{"formula": "ScHfRu", "sg": "Amm2, orthorhombic", "xc": "r2SCAN meta-GGA", "elastic constant C44 [GPa]": 69.8, "elastic constant C55 [GPa]": 74.8, "elastic constant C66 [GPa]": 57.6}
{"formula": "K2SrThS4", "sg": "P2/m", "xc": "r2SCAN+rVV10", "splitting of the top two valence bands [eV]": 0.02}